Crystal, Space group, Case, Theory, Result
TlBiS₂, #166, -, "strained cells' levels (r²SCAN, without spin-orbit coupling)", electrons' deformation potential 4.1 eV
Si₃As₄, #215, -, DFT (r2SCAN), density 4.20 g/cm³; energy above competing phases 68 meV/atom; cohesive energy 3.68 eV/atom
ZnAl₅, #123, -, vdW-DF3-opt2, density 3.43 g/cm³; energy above competing phases 5 meV/atom; states at Fermi level 0.38 per eV per atom
Ho2RuZn3, R-3m, (10-17) surface, DFT (r2SCAN), surface energy 1.5 J/m²